At the r²SCAN+rVV10 level, Sr3TaP3O in #62 shows a field gradient Vzz (Ta) of -14.1 ×10²¹ V/m², a field gradient's asymmetry (Ta) of 0.41, a quadrupole coupling size (Ta) of 1083 MHz, a highest NQR line (Ta) of 228 MHz, a field gradient Vzz (O) of -0.43 ×10²¹ V/m² and a field gradient's asymmetry (O) of 0.07.